Simulation summary

According to PBE0-D3(BJ)//ωB97X-D3(BJ), the product-side complex on the gas-phase ligand-exchange pathway from Hf(CH$_{3}$)$_{2}$F$_{2}$ + Al(CH$_{3}$)$_{3}$ to Hf(CH$_{3}$)$_{3}$F + Al(CH$_{3}$)$_{2}$F (spin multiplicity 1) (remark: not checked against measurements) has an enthalpy at 298 K relative to the separated reactants of -71.3 kJ/mol.

According to ωB97M-V//ωB97X-D3(BJ), the pre-reaction complex of the gas-phase protolysis TaCl$_{4}$F + HF → TaCl$_{3}$F$_{2}$ + HCl (spin multiplicity 1) (remark: not checked against measurements) has an enthalpy at 298 K relative to the separated reactants of -30.7 kJ/mol.

At the r2SCAN-D4//ωB97X-D3(BJ) level, the entrance-channel complex for gas-phase formation of Pt(GeH2Cl)Cl(CO)2 from PtCl2(CO)2 and GeH2 by insertion (S = 0) (remark: not checked against measurements) shows an enthalpy at 298 K relative to the separated reactants of -76.5 kJ/mol.

According to r2SCAN-D4//ωB97X-D3(BJ), the reactant complex of the gas-phase oxidative addition Ir(hfac)(CO) + HI → IrH(hfac)I(CO) (singlet; hfac: hexafluoroacetylacetonate) (remark: not checked against measurements) has an enthalpy at 298 K relative to the separated reactants of -134.5 kJ/mol.

At the ωB97M-V//ωB97X-D3(BJ) level, the reactant complex of the gas-phase ligand exchange NiCp(NO) + AlH3 → NiH(NO) + AlH2Cp (singlet) (remark: not checked against measurements; spin-contaminated) shows an enthalpy at 298 K relative to the separated reactants of -24.9 kJ/mol.

According to r2SCAN-D4//ωB97X-D3(BJ), the reactant complex of the gas-phase protolysis Cu(dmap)2 + CH3CH(CH3)OH → Cu(CH3CH(CH3)O)(dmap) + Hdmap (doublet; Hdmap: 1-dimethylamino-2-propanol, dmap: 1-dimethylamino-2-propoxide) (remark: not checked against measurements) has an enthalpy at 298 K relative to the separated reactants of -51.1 kJ/mol.

At the ωB97M-V//ωB97X-D3(BJ) level, the product complex of the gas-phase ligand exchange Sb(N(CH3)2)3 + BH3 → SbH(N(CH3)2)2 + BH2N(CH3)2 (spin multiplicity 1) (remark: not checked against measurements) shows an enthalpy at 298 K relative to the separated reactants of -221.1 kJ/mol.

According to ωB97M-V//ωB97X-D3(BJ), an intermediate of the gas-phase ligand exchange AlF3 + Al(N(CH3)2)3 → Al(N(CH3)2)F2 + Al(N(CH3)2)2F (singlet, with both the old and the new bonds) (remark: not checked against measurements) has an enthalpy at 298 K relative to the separated reactants of -239.3 kJ/mol.

At the PBE0-D3(BJ)//ωB97X-D3(BJ) level, the pre-reaction complex of the gas-phase protolysis Hf(CH$_{3}$O)(NH$_{2}$)$_{3}$ + NH$_{3}$ → Hf(NH$_{2}$)$_{4}$ + CH$_{3}$OH (spin multiplicity 1) (remark: not checked against measurements) shows an enthalpy at 298 K relative to the separated reactants of -49.3 kJ/mol.

At the ωB97M-V//ωB97X-D3(BJ) level, the reactant complex of the gas-phase protolysis TaCl5 + CH3SH → Ta(CH3S)Cl4 + HCl (singlet) (remark: not checked against measurements) shows an enthalpy at 298 K relative to the separated reactants of -72.8 kJ/mol.

According to PBE0-D3(BJ)//ωB97X-D3(BJ), the pre-reactive complex for gas-phase ligand exchange between Ti(CH$_{3}$)Cl$_{3}$ and SiH$_{3}$N(CH$_{3}$)$_{2}$ to give Ti(N(CH$_{3}$)$_{2}$)(CH$_{3}$)Cl$_{2}$ and SiH$_{3}$Cl (spin multiplicity 1) (remark: not checked against measurements) has an enthalpy at 298 K relative to the separated reactants of -39.0 kJ/mol.

According to ωB97M-V//ωB97X-D3(BJ), the pre-reaction complex of the gas-phase protolysis Ta(CH$_{3}$O)$_{3}$(OH)$_{2}$ + H$_{2}$O → Ta(CH$_{3}$O)$_{2}$(OH)$_{3}$ + CH$_{3}$OH (spin multiplicity 1) (remark: not checked against measurements) has an enthalpy at 298 K relative to the separated reactants of -44.1 kJ/mol.

According to r2SCAN-D4//ωB97X-D3(BJ), the product-side complex in the gas-phase protolytic ligand exchange GaClF$_{2}$ + HCl → GaCl$_{2}$F + HF (spin multiplicity 1) (remark: not checked against measurements) has an enthalpy at 298 K relative to the separated reactants of -72.9 kJ/mol.

According to r2SCAN-D4//ωB97X-D3(BJ), an intermediate of the gas-phase ligand exchange Ir(cod)Cp + AlH3 → IrH(cod) + AlH2Cp (singlet, with both the old and the new bonds; cod: 1,5-cyclooctadiene) (remark: not checked against measurements) has an enthalpy at 298 K relative to the separated reactants of -89.9 kJ/mol.

At the PW6B95-D3(BJ)//ωB97X-D3(BJ) level, the reactant complex (RC) for MoO$_{2}$Br$_{2}$ + Si(NH$_{2}$)$_{4}$ → MoO$_{2}$(NH$_{2}$)Br + SiBr(NH$_{2}$)$_{3}$ in the gas phase (singlet; second reactant: a molecular model of an amino group; surface modeled: silicon nitride) (remark: not checked against measurements) shows an enthalpy at 298 K relative to the separated reactants of -106.7 kJ/mol.

At the r2SCAN-D4//ωB97X-D3(BJ) level, the reactant complex of the gas-phase protolysis SiH2(N(CH3)2)(OH) + H2O → SiH(N(CH3)2)(OH)2 + H2 (singlet) (remark: not checked against measurements) shows an enthalpy at 298 K relative to the separated reactants of -31.3 kJ/mol.

According to r2SCAN-D4//ωB97X-D3(BJ), the encounter complex for gas-phase conversion of WO2Cl2 and AlH(CH3)2 into WH(O)2Cl and Al(CH3)2Cl by ligand exchange (S = 0) (remark: not checked against measurements) has an enthalpy at 298 K relative to the separated reactants of -150.2 kJ/mol.

According to PW6B95-D3(BJ)//ωB97X-D3(BJ), the reactant complex of the gas-phase oxidative addition Rh(EtCp) + HBr → RhH(EtCp)Br (spin triplet) (remark: not checked against measurements) has an enthalpy at 298 K relative to the separated reactants of -57.7 kJ/mol.

According to PBE0-D3(BJ)//ωB97X-D3(BJ), the product-side complex in the gas-phase protolytic ligand exchange SiF$_{2}$(NH$_{2}$)$_{2}$ + NH$_{3}$ → SiF(NH$_{2}$)$_{3}$ + HF (spin multiplicity 1) (remark: not checked against measurements) has an enthalpy at 298 K relative to the separated reactants of 37.9 kJ/mol.

According to r2SCAN-D4//ωB97X-D3(BJ), the product complex of the gas-phase oxygen transfer IrCp + N2O → IrOCp + N2 (spin triplet) (remark: not checked against measurements; strong spin-orbit coupling is left out) has an enthalpy at 298 K relative to the separated reactants of -372.0 kJ/mol.

According to PBE0-D3(BJ)//ωB97X-D3(BJ), the pre-reactive complex for gas-phase ligand exchange between SnH(CH$_{3}$)$_{3}$ and BH$_{3}$ to form SnH$_{2}$(CH$_{3}$)$_{2}$ and BH$_{2}$CH$_{3}$ (spin multiplicity 1) (remark: not checked against measurements) has an enthalpy at 298 K relative to the separated reactants of -92.9 kJ/mol.

At the PW6B95-D3(BJ)//ωB97X-D3(BJ) level, the reactant complex of the gas-phase abstraction Ir(EtCp)(CO)2 + H → Ir(cyclo[C(CHCH3)CHCHCHCH])(CO)2 + H2 (calculated as a doublet) (remark: not checked against measurements) shows an enthalpy at 298 K relative to the separated reactants of -105.6 kJ/mol.

At the r2SCAN-D4//ωB97X-D3(BJ) level, the reactant-complex minimum on the gas-phase potential energy surface for the oxidative addition CuI + N$_{2}$H$_{4}$ → Cu(NH$_{2}$)$_{2}$I (spin multiplicity 1) (remark: not checked against measurements) shows an enthalpy at 298 K relative to the separated reactants of -166.3 kJ/mol.

At the r2SCAN-D4//ωB97X-D3(BJ) level, the reactant complex of the gas-phase abstraction IrCl(CO)3 + SiCl3 → Ir(CO)3 + SiCl4 (doublet) (remark: not checked against measurements; strong spin-orbit coupling is left out) shows an enthalpy at 298 K relative to the separated reactants of -155.8 kJ/mol.